Computed values

At the DFT (PBEsol) level, antimony impurity at the CSL Σ7 (21-30)[0001] symmetric tilt boundary in close-packed hexagonal ruthenium (one solute atom per 0.61 nm²) (remark: only its sign in r2SCAN was checked against measurements; the host has moments that may be an artifact) shows a Rice-Wang change in cleavage work per impurity atom (negative when embrittling), impurity left in place on cleavage of -1.02 eV. According to DFT (PBEsol), Mo(Au) Σ3 (111)/[1-10] symmetric tilt grain boundary, bcc Mo host with Au at the boundary (one solute atom per 0.69 nm²) (remark: only its sign in r2SCAN was checked against measurements) has an effect of solute on work of separation, per solute atom, Rice-Wang (positive = cohesion-enhancing, negative = embrittling), ground-state solute site on either fracture surface of -0.60 eV. According to RPBE, interfacial Re in the Cu(111)/bcc-Ta(110) coincidence-lattice supercell (one solute atom per 0.78 nm², matched at 14:10 surface cells, rotated by 10.2°, Ta strained by 3.1% and -2.7%) (remark: the same calculation in r2SCAN missed its lab check; an idealized interface, with no sites tried inside the Ta; the conductor would break within itself first) has a change in ideal work of separation per segregant atom, Rice-Wang thermodynamic model, segregant on the Cu fracture surface (negative if embrittling) of 1.47 eV. According to RPBE, Ti at the coincidence interface of Rh(111) with N-terminated WC-type TaN(0001) (one solute atom per 1.00 nm², matched at 16:13 surface cells, rotated by 13.9°, TaN strained by 1.5% and 1.5%) (remark: the same calculation in r2SCAN missed its lab check; an idealized interface, with no sites tried inside the TaN; the fracture surfaces are metastable) has an effect of solute on work of separation, per solute atom, Rice-Wang (positive = cohesion-enhancing, negative = embrittling), TaN-side fracture surface carrying the solute of 0.01 eV. At the RPBE level, scandium at the coincidence-lattice interface of copper (111) with the nitrogen-terminated (111) face of TiN (one solute atom per 0.66 nm², matched at 4:3 surface cells, rotated by 30°, TiN strained by -2.4% and -2.4%) (remark: the same calculation in r2SCAN missed its lab check; an idealized interface, with no sites tried inside the TiN; the two sides sheared, so it depends on the coverage) shows a change in ideal work of separation per segregant atom, Rice-Wang thermodynamic model, segregant on the Cu fracture surface (negative if embrittling) of 2.28 eV. At the RPBE level, Zr at the Σ7 (321)[-111] symmetric tilt grain boundary in fcc Cu (one solute atom per 0.96 nm²) (remark: only its sign in r2SCAN was checked against measurements) shows a Rice-Wang change in cleavage work per impurity atom (negative when embrittling), impurity left in place on cleavage of 0.93 eV. At the r2SCAN meta-GGA level, Co substituting for Ru at the coincidence interface of RuAl(110) with N-terminated TiN(111) (one solute atom per 1.64 nm², matched at 13:21 surface cells, rotated by 11.3°, TiN strained by 1.7% and -1.2%) (remark: this method missed its lab check; an idealized interface, with no sites tried inside the TiN; may not be fully relaxed; the host has moments that may be an artifact) shows an effect of solute on work of separation, per solute atom, Rice-Wang (positive = cohesion-enhancing, negative = embrittling), RuAl-side fracture surface carrying the solute of 0.38 eV and a segregation-induced change in W_sep per unit area (solute staying on the RuAl fracture surface) of 0.04 J m⁻². At the RPBE level, Mo in place of Al at the Σ = 5 (310) symmetric tilt grain boundary (tilt axis [001]) in θ-CuAl2 (one solute atom per 0.91 nm²) (remark: not checked against measurements) shows an effect of solute on work of separation, per solute atom, Rice-Wang (positive = cohesion-enhancing, negative = embrittling), ground-state solute site on either fracture surface of 0.23 eV. At the r2SCAN meta-GGA level, P substituting for Mo at the coincidence interface of tetragonal MoSi2(110) with β-Si3N4(0001) (one solute atom per 0.53 nm², matched at 3:1 surface cells, rotated by 29.9°, Si3N4 strained by 3.1% and 2.8%) (remark: this method missed its lab check; an idealized interface, with no sites tried inside the Si3N4; the fracture surfaces are metastable; holds only for this coverage, as the guest rebuilds the face; includes a transfer of charge that parted faces wouldn't have) shows an effect of solute on work of separation, per solute atom, Rice-Wang (positive = cohesion-enhancing, negative = embrittling), Si3N4-side fracture surface carrying the solute of 0.21 eV and a segregation-induced change in W_sep per unit area (solute staying on the Si3N4 fracture surface) of 0.06 J m⁻². At the r2SCAN meta-GGA level, Ge at the coincidence-site interface joining Mo(110) to TiN(001) (one solute atom per 0.84 nm², matched at 12:10 surface cells, rotated by 26.2°, TiN strained by -1.9% and -4.1%) (remark: this method missed its lab check; an idealized interface, with no sites tried inside the TiN; the fracture surfaces are metastable) shows an effect of solute on work of separation, per solute atom, Rice-Wang (positive = cohesion-enhancing, negative = embrittling), TiN-side fracture surface carrying the solute of 1.84 eV and a segregation-induced change in W_sep per unit area (solute staying on the TiN fracture surface) of 0.35 J m⁻². At the r2SCAN meta-GGA level, Al in place of Ni at the Σ3 (111)[1-10] symmetric tilt boundary of CaF2-structure NiSi2 (one solute atom per 0.88 nm²) (remark: not checked against measurements; a lower, rearranged form isn't counted) shows an effect of solute on work of separation, per solute atom, Rice-Wang (positive = cohesion-enhancing, negative = embrittling), ground-state solute site on either fracture surface of 0.66 eV, a work of separation with solute minus that without, per area (solute at the most stable site of either fracture surface) of 0.12 J m⁻² and a solute segregation energy to the free surface of NiSi2, substitutional bulk reference, most favourable site on either fracture surface (negative favours segregation) of -0.81 eV. At the DFT (PBEsol) level, P at the coincidence-site interface joining Rh(111) to TiN(001) (one solute atom per 1.00 nm², matched at 16:11 surface cells, rotated by 4.3°, TiN strained by 2.4% and -0.8%) (remark: the same calculation in r2SCAN missed its lab check; an idealized interface, with no sites tried inside the TiN) shows an effect of solute on work of separation, per solute atom, Rice-Wang (positive = cohesion-enhancing, negative = embrittling), TiN-side fracture surface carrying the solute of 1.72 eV.